Computed values

r2SCAN gives Ti4CrBi2 in I4/mcm, No. 140 a log moment slope with log volume of 6.41 and a hydrostatic bulk modulus of 71.4 GPa.
r2SCAN gives LaMgZn2Ge2 in P-3m1 a shear modulus of 28.8 GPa, a Young's modulus of 76.4 GPa, a Poisson ratio of 0.33, a density of 6.12 g/cm³, a hydrostatic bulk modulus of 73.2 GPa and a universal anisotropy index of 3.1.